## m-HfO2(-111)-supported Bi_3 cluster (bare support), lowest-energy structure found, unreacted with the surface
rev-vdW-DF2 results
remark: the same calculation in r2SCAN+rVV10 missed its lab check
binding energy per atom relative to isolated adatoms (positive = bound): 1.22 eV
energy to remove one atom from the cluster as an isolated adatom: 1.72 eV
Eb = (E_slab + n E_atom − E_cluster/slab)/n: 2.29 eV

## Ta_3 cluster on the clean TiC(100) surface, lowest-energy structure found, unreacted with the surface
GGA-PBEsol results
remark: the same calculation in r2SCAN+rVV10 missed its lab check; rests on an intact structure that is metastable against reacting with the surface
binding energy per atom relative to isolated adatoms (positive = bound): 0.77 eV
energy to remove one atom from the cluster as an isolated adatom: 1.62 eV
E/atom above the bulk metal: 1.80 eV
Eb = (E_slab + n E_atom − E_cluster/slab)/n: 7.13 eV